Computed values

## A15 V3Ni
HSE12s results
near-Fermi-level density of states (DOS, window half-width ≈ 0.4 eV): 0.886 states/eV per atom

## Au2AgInSb (P3m1, trigonal)
OFR2 results
near-Fermi-level density of states (DOS, window half-width ≈ 0.4 eV): 0.385 states/eV per atom

## Ni2Ru2Co4Si3Ge (Pm, monoclinic)
PBEsol results
formation energy per atom: -0.4 eV per atom

## LaAlGe2 (P-3m1)
r2SCAN results
formation energy per atom: -0.6 eV per atom

## In2Ga2PAs3 (Pm, monoclinic), neutral As antisite on the In site (site 2 of 4), 32 atoms per supercell, pure elements as reference
r2SCAN results
ΔEf: 2.0 eV

## FeCo2Ga4 (I4/mmm), neutral Co-on-Fe antisite, 28-atom cell, from the pure elements
PET-OMat-S (machine-learned potential) results
ΔEf: -0.2 eV

## Au6Ag (P4/mmm, tetragonal), Ni atom occupying an Au lattice site (12-fold site), substituted fraction x = 1/24
SG4 results
near-Fermi-level density of states (DOS, window half-width ≈ 0.4 eV): 0.381 states/eV per atom

## Hf4VC5 (I4/mmm), neutral V-on-Hf antisite (site 1 of 2), 50-atom cell
r2SCAN results
near-Fermi-level density of states (DOS, window half-width ≈ 0.4 eV): 0.231 states/eV per atom

## Ta6Cr5Mn (Immm, orthorhombic)
rMS-RPBEl results
near-Fermi-level density of states (DOS, window half-width ≈ 0.4 eV): 0.953 states/eV per atom

## KBr3 (R-3m, rhombohedral), neutral Br vacancy defect (4-fold site), supercell size: 32 atoms
LDA results
M_tot per cell: 1 μB
maximum spin magnetic moment on a single atom: 0.470 μB

## Hf4ZrSe10 (C2/m), sheet, 1 layer
MS2 results
CBM depth below vacuum: 5.0 eV

## Ba2SrMg (P4/mmm, tetragonal), (110) facet, 15.3-Å-thick slab
r2SCAN+SOC results
specific surface energy: 0.4 J/m2

## Mg2CuInSe4 (Cm, monoclinic)
r2SCAN results
calculated maximum gap around the Fermi energy: 0.230 eV
calculated electronic gap between occupied and empty levels: 0.230 eV

## TiTaSn4 (I4/mcm, tetragonal), vanadium atom occupying a Ta lattice site, substituted fraction x = 1/4
rev-vdW-DF2 results
remark: doubtful: it includes the strain energy of another functional's geometry
substitution energy: -0.1 eV

## CeCoC2 (Cc), (010) surface, 5.2 Å film
HSE06 results
remark: doubtful: it includes the strain energy of another functional's geometry
specific surface energy: 1.5 J/m2

## Ba3V2O8 (R-3m), Ti substituting for V, 1 in 4
r2SCAN results
lattice parameter a: 5.820 Å
c-axis length: 21.42 Å
⟨dNN⟩ (dopant site, 4-fold coordination): 1.805 Å
ΔV_atom/V_atom: 1.404 %

## ZrPdSi (Pnma, orthorhombic)
r2SCAN-L results
calculated electronic gap between occupied and empty levels: 0.000 eV

## roterbärite (CuPdBiSe3), (001) facet, 6.7-Å-thick slab
HSE06 results
CBM depth below vacuum: 4.2 eV

## CaAu7 (Fm-3m, cubic), neutral Au vacancy defect (next to 10 Au and 2 Ca), supercell size: 32 atoms
HISS results
near-Fermi-level density of states (DOS, window half-width ≈ 0.4 eV): 0.273 states/eV per atom

## La2Pd6Al (P-3m1, trigonal), (10-10) facet, 14.9-Å-thick slab
r2SCAN results
specific surface energy: 1.3 J/m2

## CaBiTe2Br (C2/m, monoclinic)
PBEsol results
average electron effective mass: 0.21 m_0

## Fe3Ni (I4/mmm), Au substituting for Fe (site 1 of 2), 1 in 27
PBEsol results
remark: doubtful
M_tot per cell: 68.51 μB

## Zr2NbCN2 (I4/mmm, tetragonal), (110) facet, 9.0-Å-thick slab
r2SCAN results
specific surface energy: 1.6 J/m2

## BiIn3Sb2Te9 (P1, triclinic)
HSE06+D3(BJ) results
calculated maximum gap around the Fermi energy: 0.382 eV
calculated electronic gap between occupied and empty levels: 0.382 eV

## RuN2 (Pnnm), Bi substituting for Ru, 1 in 8
HSE06 results
near-Fermi-level density of states (DOS, window half-width ≈ 0.4 eV): 0.215 states/eV per atom

## BaSrSiO4 (P21/m, monoclinic), neutral O vacancy defect (site 2 of 3), supercell size: 56 atoms
HSE06 results
calculated maximum gap around the Fermi energy: 3.937 eV
calculated electronic gap between occupied and empty levels: 3.937 eV

## Au5Sn (R32, rhombohedral), vanadium atom occupying a Sn lattice site, substituted fraction x = 1/4
PBEsol+DMFT results
largest persistent d-electron local moment in the paramagnet: 3.024 μB
maximum short-time (τ = 0) d-shell moment: 3.271 μB

## Au4Si (C2221, orthorhombic), (100) facet, 11.7-Å-thick slab
LDA results
work function Φ: 4.7 eV

## BNbO4 (F-43m, cubic), (110) facet, 13.4-Å-thick slab
vdW-DF2 results
CBM depth below vacuum: 5.4 eV

## Y4HfTiIr2Si4 (I-42m)
SevenNet-0 (machine-learned potential) results
Hill-averaged shear modulus GH: 29.52 GPa
modulus of elasticity (Hill average): 81.20 GPa
highest phonon frequency at q = 0 for the cell used in the calculation: 306.1 cm⁻¹
formation energy referenced to the P-4m2 phases of Y2TiIrSi2 and Y2HfIrSi2: 7.107 meV/atom
ν_VRH: 0.375
vL (polycrystal): 4.439 km s⁻¹

## Rh6Al2B (Fm-3m, cubic)
r2SCAN+SOC results
near-Fermi-level density of states (DOS, window half-width ≈ 0.2 eV): 0.663 states/eV per atom

## CsBeBr3 (Cmc21, orthorhombic)
r2SCAN results
formation energy per atom: -1.7 eV per atom